When Mg₆Ge₂Si in Immm is calculated with r2SCAN + spin-orbit coupling (remark: The undoped crystal's own electrons and holes change the coefficient by 10 μV/K or more up to 10¹⁹ per cm³ at 600 K and up to 10²⁰ at 900 K, and the second set's often at heavier doping and lower temperature too. Those values, of which some even have their sign reversed, hang on the gap, and on giving electrons and holes the same relaxation time. r2SCAN usually makes a gap too narrow. HSE06 gives these bands a gap of 0.47 eV), the Sc (undoped, 300 K) is -163 uV/K, the Sc (undoped, 600 K) is -66 uV/K and the Sc (undoped, 900 K) is -35 uV/K.